Calculated properties

Sc3PbC in Pm-3m by r²SCAN, with independent particles -> extinction coefficient k of the film at 193 nm 1.92, n_film(193 nm) 1.41
hexagonal Zr₅In₃ in P6₃/mcm by r²SCAN, with independent particles -> extinction coefficient k of the film at 193 nm 2.18, n_film(193 nm) 2.26, film thickness required to reach an optical density of 3 at 193 nm 48 nm
cubic Ti₂VW in Fm-3m by r²SCAN, with independent particles -> extinction coefficient k of the film at 193 nm 2.35, n_film(193 nm) 0.76, film thickness required to reach an optical density of 3 at 193 nm 49 nm
orthorhombic Mg₂GaSn in Amm2 by r²SCAN+rVV10, with independent particles -> extinction coefficient k of the film at 193 nm 2.03, n_film(193 nm) 0.40
tetragonal MnPd₁₉ in P4/mmm by r²SCAN, with independent particles -> extinction coefficient k of the film at 193 nm 1.52, n_film(193 nm) 0.89
rhombohedral K₄HgAs₂ in R-3m by r²SCAN with the gap of HSE06, with independent particles -> extinction coefficient k of the film at 193 nm 1.45, n_film(193 nm) 1.21
ScCu6Si2 in P-3m1 by r²SCAN, with independent particles -> extinction coefficient k of the film at 193 nm 1.89, n_film(193 nm) 1.52
hexagonal TmPtAs in P6₃/mmc by r²SCAN, with independent particles -> extinction coefficient k of the film at 193 nm 1.81, n_film(193 nm) 2.09, film thickness required to reach an optical density of 3 at 193 nm 58 nm
FeGeO₃ clinopyroxene by r²SCAN+U with the gap of HSE06, with independent particles -> extinction coefficient k of the film at 193 nm 0.50, n_film(193 nm) 2.14
α-SrSiO₃ in C2/c by r²SCAN with the gap of HSE06, with independent particles -> extinction coefficient k of the film at 193 nm 0.00, n_film(193 nm) 1.79
hexagonal HfRuGa in P-62m by r²SCAN, with independent particles -> extinction coefficient k of the film at 193 nm 2.35, n_film(193 nm) 1.48, film thickness required to reach an optical density of 3 at 193 nm 46 nm
spinel LiTi₂O₄ by r²SCAN, with independent particles -> extinction coefficient k of the film at 193 nm 0.75, n_film(193 nm) 2.42, film thickness required to reach an optical density of 3 at 193 nm 138 nm